First-principles data

crystal, space group, functional, remark, enthalpy of mixing ΔH_mix from the Imm2 end members CdZn4STe4 and CdMg4STe4 [meV/atom]
CdMg2Zn2STe4, Cm, AM05, doubtful: it includes the strain energy of another functional's geometry, 9.717